DFT results

- gaseous ScCl3(OMe2), name: trichloro(dimethyl ether)scandium: ωB97X-D3(BJ) zero-point energy 2.353 eV